Q: What does r2SCAN give for CuIn2S3Cl in R-3m?
A: The volume per atom is 21.7 Å³ per atom.